Simulation summary

Q: What does LAK with a full core hole on r2SCAN geometries give for an O atom (neighbours Ga at 1.91 Å (which has 5 O), Zn at 2.08 Å (4 O), In at 2.16 Å (6 O), In at 2.17 Å (6 O)) in amorphous 2:2:1 indium-gallium-zinc oxide (melt-quench model no. 7, without defects, 1 eV smearing, energy calibration from the experimental ZnO peak position) (remark: such values missed their lab check; a learned potential made the glass)?
A: The O K-edge onset energy (σ = 0.25 Mb) is 532.43 eV, the intensity-weighted mean energy of the O K-edge absorption (528–548 eV) is 538.46 eV, the position of the 1st of 3 absorption peaks at the O K edge is 534.8 eV, the O K-edge XAS peak position (peak 2 of 3) is 537.7 eV and the oxygen K-edge NEXAFS peak position (3rd peak out of 3) is 539.4 eV.

Task: estimate the HSE06 ΔSCF on r2SCAN+rVV10 geometries result for an F atom (bonded to Cl; F-Cl 1.65 Å) of intact adsorbed ClF3 on amorphous HfO₂ surface with F at an areal density of 6.7 atoms/nm² (at a coverage of 0.84/nm²) (remark: its lab check passed, but had no case like this; one small patch, and a learned potential made the glass; the surface is metastable, as it has a lower form; partly dissociated, with a bond stretched by over 18%; at best metastable, as a reacted form is lower; less sure, as electrons probably drifted into a level that the hole pulls down).
Answer: EB(F 1s) (adsorbate-free surface E_vac = 0, calibrated to one experimental line) 691.64 eV

Q: What does r2SCAN on r2SCAN+rVV10 geometries give for the reaction Ti-O + H2 → Ti-H + H-O of one molecule with one Ti-O bond in amorphous SrTiO3 (at one 1.8 Å bond picked as typical, with the attacked Ti bonded to 4 O, and the leaving O to 1 Ti and 4 Sr at angles of 83°, 86°, 106° and 120° to the bond) (remark: barely checked against measurements; a learned potential made the glass; other bonds change too; probably about 0.2 eV too low, to judge by coupled cluster on molecules; the search is unsure in glasses with a metal; reducing the cations instead may be far more favourable; the attacked bond doesn't fully break)?
A: The transition-state energy relative to the gas-phase molecule and pristine glass is 1.89 eV and the barrier to reaction from the molecule's energetically most favourable state beside the bond is 1.92 eV.

Task: estimate the PBEsol (partly with r2SCAN force constants) + T-matrix and Boltzmann transport result for interstitial Zn in α-Ga2O3 (space group R-3c) (charge +2, no free-carrier scattering, 1e20 defects/cm³, averaged over directions) (remark: the same calculation in r2SCAN missed its lab check on dopants that give free carriers; the defect's scattering is probably a little low).
Answer: LTC at 300 K with a 20 nm boundary MFP 4.86 W m⁻¹ K⁻¹, LTC at 300 K with a 100 nm boundary MFP 7.02 W m⁻¹ K⁻¹ and LTC at 300 K with a 1000 nm boundary MFP 10.1 W m⁻¹ K⁻¹